Computed values

crystal; symmetry; system; functional; E_vac − E_VBM [eV]
cubic thallous chloroplatinate (Tl₂PtCl₆); Fm3̄m, no. 225; (111) surface, d_slab = 22.4 Å; r2SCAN+SOC; 6.93
tetragonal Al₃AsSb₂(100); I4̄m2, no. 119; d_slab = 4.3 Å; HSE06; 5.56
monoclinic tantalum(IV) oxide (TaO₂); P2₁/c, no. 14; (010) surface, d_slab = 9.6 Å; vdW-DF2; 5.11
monoclinic calcium fluorotitanate (CaTiF₆); C2/m, no. 12; (100) surface, d_slab = 8.2 Å; r²SCAN; 10.01
tetragonal Ge₃Si(110); I4̄2d, no. 122; H-terminated 7.9 Å slab; r2SCAN+D3(BJ); 4.59
tetragonal AgO₄VZn(100); I4̄, no. 82; d_slab = 7.6 Å; HISS; 8.54
Ga5P2Sb3; Imm2; (100) surface, 6.2 Å film; PBEsol+D3(BJ); 4.91
Hf₂Se₆Sn; -; substitutional Pb on the Sn site in a sheet, site fraction 1/4; r2SCAN-L; 6.00
triclinic BrINbSe₂; P1̄, no. 2; 2D form, thickness of 4 layers; r2SCAN+D3(BJ); 5.33
NaGaO2; I-42d; (110) surface, 7.3 Å film; HSE06; 6.71
CsRb4Br5; Immm; (100) surface, 9.8 Å film; HSE06; 6.21
trigonal GaGeSbSe; P3m1, no. 156; 2D form, 1-layer-thick film; LDA; 4.95